First-principles data

scalar-relativistic r2SCAN gives a free pair of neutral zinc and niobium atoms (lowest state identified, spin-unrestricted SCF) a net number of unpaired electrons at 2.2 Å of 5, a net number of unpaired electrons at 2.4 Å of 5 and a net number of unpaired electrons at 2.6 Å of 5.
binary-encounter-Bethe (BEB) theory on Hartree-Fock orbitals with an ωB97M-V threshold predicts that gaseous TaCl4(OSiMe3) (name: tetrachloro(trimethylsiloxo)tantalum) (remark: not checked against measurements; Hartree-Fock's electronic state may differ from DFT's) has a peak electron-impact total ionization cross section (TICS) of 27.6 Å² and a position of the maximum in the electron ionisation cross-section of 75 eV.
RPBE-D3//r2SCAN+rVV10 gives SiMe3Cl adsorbed on fluorinated wurtzite ZnO(10-10), with 11.9 F per nm² (associative (non-dissociative) adsorption at 0.75 nm⁻²) (remark: not checked against measurements; the surface is metastable, as it has a lower form; at best metastable, as a reacted form is lower in r2SCAN+rVV10; a bond of the surface opens) an adsorption energy (negative if bound) of -0.66 eV.
r2SCAN gives a Zn atom (bonded to 4 O; 2.28 Å from the defect) at an O vacancy holding two H (charge +2; as one H on metal and a hydroxyl; the missing O was bonded to 1 In and 3 Zn; nearest metals Zn at 1.8 Å, In at 2.0 Å, Zn at 2.4 Å, Zn at 2.4 Å and In at 3.6 Å) in amorphous In-Ga-Zn oxide (In:Ga:Zn = 5:1:6) (remark: not checked against measurements; a learned potential made the glass; includes a lasting rearrangement of the glass; without the cell's charged background, about 0.2 eV higher per unit of positive charge; with the core hole its sign may differ) an initial-state Zn 1s binding energy relative to the average for zinc in the defect-free film of 0.33 eV and a change in the atom's initial-state Zn 1s binding energy on introducing the defect of 0.34 eV.
r2SCAN molecular dynamics predicts that the recoil ejection of O from the surface of α-cristobalite SiO2(101) with 4.9 single silanols per nm² (O atom 1.50 Å below the topmost atom, with 2 O-Si bonds to the surface, 12.07 eV recoil along the outward surface normal, 1.63 nm² cell, 0 K, single trajectory) has a change in potential energy ΔU at t = 74.07 fs of 10.44 eV and a change in potential energy ΔU at t = 98.07 fs of 9.58 eV.
DD-RSH-CAM predicts that an interstitial Zn atom in HfZrO4 (HZO) (Cmmm) (remark: a lower state may be missing; a further charge may be stable; this method missed its lab check) has an upper limit of the stable charge-state range of 2 e and a lowest stable charge state q of 0.00 e.
r2SCAN predicts that a Zr-on-Hf substitution paired with an interstitial H atom in m-hafnium oxide (charge state -1, C1 symmetry) has a shortest H–Hf bond length at the defect of 1.978 angstrom and a net μ_spin of 0 μ_B.
r2SCAN+rVV10 gives octafluorocyclobutane adsorbed on Si0.5Ge0.5(100)-(2×1), with one Cl on each dimer atom (associative (non-dissociative) adsorption at 0.82 nm⁻²) (remark: not checked against measurements; one random arrangement of the alloy) an adsorption energy (negative if bound) of -0.26 eV.
HSE06 on r2SCAN geometries gives an O atom (bonded to 1 In, 1 Ga and 2 Zn; 2.88 Å from the defect) at an O vacancy (charge +2; the missing O was bonded to 1 In, 1 Ga and 2 Zn; nearest metals Zn at 2.1 Å, Zn at 2.3 Å, In at 2.5 Å, Zn at 3.0 Å and Ga at 3.1 Å) in melt-quenched amorphous InGaZnO4 (quench rate 3 K/ps) (remark: such values missed their lab check; a learned potential made the glass; includes a lasting rearrangement of the glass; the sign means little, as η is near 1) a ¹⁷O C_Q of -2.03 MHz.
LAK on r2SCAN geometries predicts that a Zn atom (bonded to 5 O; 3.02 Å from the defect) at an O vacancy holding one H (charge -1; as H on metal; the missing O was bonded to 1 In, 2 Ga and 1 Zn; nearest metals Ga at 1.7 Å, Ga at 1.7 Å, Zn at 1.9 Å, In at 2.6 Å and Ga at 3.2 Å) in amorphous In-Ga-Zn oxide (In:Ga:Zn = 1:3:6) (remark: such values missed their lab check; a learned potential made the glass; metals trap two of the electrons, and in HSE06 such forms are almost never as stable as charge +1) has a QCC C_Q for Zn-67 of 23.9 MHz.
ωB97X-D3(BJ) predicts that gaseous Zr(SH)2 (name: bis(sulfanyl)zirconium) (remark: a ground state's spin is unsure) has a ZPE correction of 0.451 eV, a lowest harmonic frequency of 71 cm^-1 and a highest vibrational frequency in the harmonic approximation of 2643 cm^-1.
TASK gives a Si dangling bond (backed by two C and one N) near the interface of nitrided SiO2 on 4H-SiC(11-20) (0.7 Å into the 4H-SiC from interface 2) (remark: one site in one model; shallow levels aren't counted) a stable charge state at the VBM of 4H-SiC of 1 e and a defect charge state with the Fermi level at the conduction band edge of 4H-SiC of -1 e.
optB88-vdW//rev-vdW-DF2 predicts that the reaction NiCp2(g) + 2/3 Si3H8(g) → NiSi2(s) + 2 CpH(g) + 5/3 H2(g) (remark: this method missed its lab check, putting depositions too far uphill) has an electronic contribution to the reaction energy of -2.17 eV, a reaction free energy at 200 °C with each gas at 1 bar of -3.12 eV, a reaction free energy at 300 °C with each gas at 1 bar of -3.32 eV and a reaction free energy at 400 °C with each gas at 1 bar of -3.52 eV.
ωB97M-V//PBE0-D3(BJ) gives the gas-phase reaction SiBrI3 → SiBrI + I2 (remark: not checked against measurements) a reaction enthalpy ΔrH at T = 298 K of 269.6 kJ mol⁻¹.
DD-RSH-CAM predicts that Ru on Al's site in α-AlF3 (R-3c) has a zero-phonon transition energy for electron capture by the q = +1 defect of 9.13 eV, a dFC (electron capture, initial charge state +1) of 1.60 eV, an average vibrational quantum for electron capture by a centre of charge +1 of 93 meV, a HR factor S, lower limit (e⁻ capture, charge state +1) of 17.2, a classical barrier for electron capture by multiphonon emission at a center of charge +1 of 8.86 eV and a vertical emission energy for radiative electron capture by the +1 state of 7.53 eV.
LDA on r2SCAN+rVV10 geometries predicts that the Pt(111)/w-Ga0.67Sc0.33N(0001)/Pt(111) capacitor in short circuit (8 cation monolayers, chemically ordered with zigzag rows of the minor cation, single-domain state, abrupt contacts to fcc Pt strained onto the film) (remark: the same calculation in HSE06 missed its lab check) has an n-type SBH (polarization away from the interface) of 1.87 eV, an electron barrier Φe at the interface with positive bound polarization charge of 2.12 eV, a depth of the valence-band maximum below the electrode Fermi level (P away from the interface) of 1.23 eV and a p-type SBH (polarization into the interface) of 0.98 eV.
r2SCAN gives an O atom (bonded to 3 In and 1 Zn; 2.51 Å from the defect) at an O vacancy holding two H (charge +2; as one H on metal and a hydroxyl; the missing O was bonded to 2 In, 1 Ga and 1 Zn; nearest metals Ga at 1.8 Å, In at 2.2 Å, Zn at 2.5 Å, In at 2.5 Å and In at 3.6 Å) in non-crystalline In–Ga–Zn oxide with [In]:[Ga]:[Zn] = 2:3:1 (remark: such values missed their lab check; a learned potential made the glass) a ¹⁷O C_Q of 2.97 MHz and a quadrupole asymmetry parameter η of 0.69.
transition-state theory on optB88-vdW//r2SCAN+rVV10 gives MoCl5 adsorbed on a full inhibitor layer of 1,3-dimethylimidazol-2-ylidene (bound by IMe → C5H7N2* + ½ H2; 3.4 per nm²) on W(110) (clean surface) (supercell area 1.48 nm², p_gas = 10 Pa) (remark: not checked against measurements; with estimated vibrations) a log10 of the fractional coverage of physisorbed or chemisorbed intact molecules in equilibrium with the gas at 400 °C, not counting reactions of 0.0.
LAK with a full core hole on r2SCAN geometries predicts that an O atom (neighbours In at 2.06 Å (which has 5 O), In at 2.07 Å (6 O), In at 2.13 Å (6 O)) in non-crystalline In–Ga–Zn oxide with [In]:[Ga]:[Zn] = 4:1:1 (pristine, quenched model 1, 1 eV broadening, energies calibrated against the measured ZnO peak) (remark: not checked against measurements; a learned potential made the glass) has an O K-edge absorption cross section at the 1st of 3 peaks of 0.98 Mb, a maximum cross-section σ_max of O K-edge absorption peak 2 of 3 of 0.65 Mb and a σ_abs at the 3rd of 3 O K-edge peaks of 0.61 Mb.
LAK on r2SCAN geometries gives an In atom (bonded to 6 O; 3.95 Å from the defect) at interstitial H (charge +1; as a hydroxyl; nearest metals Zn at 2.5 Å, Zn at 2.6 Å, Ga at 2.7 Å, In at 2.7 Å and In at 2.9 Å) in non-crystalline In–Ga–Zn oxide with [In]:[Ga]:[Zn] = 2:2:1 (remark: such values missed their lab check, which had only other elements; a learned potential made the glass) a ¹¹⁵In nuclear quadrupole coupling constant (C_Q) of 135 MHz.
r2SCAN-D4//rev-vdW-DF2 gives gaseous ZrC14H28O5 in the saturated vapor over solid Zr2(acac)2(OiPr)6 (molecular solid crystallizing in P-1, primitive cell containing 1 formula unit) (remark: the same calculation in rev-vdW-DF2 missed its lab check on differences between like compounds; melting and decomposition are ignored; this method overstates metal-organics' vapor pressures, on average over tenfold; the volume may be wrong, to judge by measurements) a vapour-phase mole fraction at the temperature where the vapour pressure reaches 1 Torr of 5.5e-05.
LDA predicts that (Y, Ta) co-doped monoclinic HfO2 (P21/c) with 6.25% Y and 6.25% Ta on the cation sites (zero external stress, random alloy modelled by one Hf28Y2Ta2O64 SQS) (remark: not checked against measurements) has a calculated electronic band gap (counting any defect levels) of 3.60 eV.
B2GP-PLYP-D3(BJ)//ωB97X-D3(BJ) predicts that the gas-phase dissociative electron attachment e⁻ + ZnH(NiPr2) → ZnH + NiPr2⁻ (remark: not checked against measurements) has a thermodynamic threshold energy at 0 K of 2.42 eV.
rev-vdW-DF2//PBE0-D3(BJ) gives the gas-phase reaction TaCp(CO)4 → TaCp(CO)3 + CO (remark: not checked against measurements; a ground state's spin is unsure) a reaction enthalpy ΔrH at T = 298 K of 231.7 kJ mol⁻¹.